Simulation summary

| Crystal | Space group | System | Functional | EA [eV] |
|---|---|---|---|---|
| MoS2 | - | sheet | HSE06@PBE | 3.88 |
| ZnCdSSe | R3m | (11-20) face, 4.1 Å film | PBE0@PBE | 3.02 |